First-principles data

diamond cubic Si in Fd-3m, Sn on Si's site next to interstitial N, charge 0, spin 1/2, about Cs symmetry, nucleus: Si with 1 N at 1.76 Å and 3 Si at 2.33 to 2.44 Å, 3.05 Å from the atom with the most spin; PBEsol on HSE06 geometries (remark: sensitive to the k-mesh); net spin on the atom (in its Voronoi cell) 0.011 electrons
4H-SiC in P63mc, Ti on Si's site, 4H polytype, charge -1, spin 1/2, on the quasi-cubic site of Si, about C1 symmetry, nucleus: Si with 4 C at 1.83 to 1.90 Å, 3.15 Å from the atom with the most spin; DD-PBE0 on HSE06 geometries (remark: not fully relaxed; sensitive to the k-mesh); net spin on the atom (in its Voronoi cell) 0.010 electrons